LDA run on IrO2 (P42/mnm), (100) surface, 6.7 Å film (remark: doubtful: it includes the strain energy of another functional's geometry) finished: surface formation energy = 2.57 J/m2
r2SCAN run on Ba3LaAg4 (#123), (1 1 0) face, 8.3 Å film finished: surface formation energy = 0.54 J/m2
PBEsol run on Ni3ZnAl2 (#123), (1 1 0) face, 6.1 Å film finished: surface formation energy = 1.77 J/m2
MACE-MPA-0 (machine-learned potential) run on IrAlO4 (#65), (1 0 0) face, 9.3 Å film finished: surface formation energy = 1.60 J/m2
r2SCAN run on Ru2Co3Ni2 (#8), (0 1 0) face, 5.3 Å film (remark: doubtful) finished: surface formation energy = 2.54 J/m2
PBEsol run on TiMnFeCo (F-43m), (110) surface, 4.0 Å film (remark: doubtful) finished: surface formation energy = 2.50 J/m2
r2SCAN run on CrB-type YGe, (1 0 0) face, 4.2 Å film finished: surface formation energy = 1.53 J/m2
PBEsol run on CaAg2SnS4 (#121), (1 0 0) face, 15.3 Å film finished: surface formation energy = 0.64 J/m2